Calculated properties

Within r²SCAN, the Na-Ge pair (Na_{i}–Ge_{Si}) in alpha-quartz SiO2 [P3_221] (net magnetization 0 μB (q = +1), 1 μB (q = 0), metastable geometry for q = +1) (remark: one charge is never the lowest (negative U); this method missed its lab check) is found to have a donor level (+/0) above E_v of 4.69 eV and a donor level (+/0) below E_c of 1.91 eV.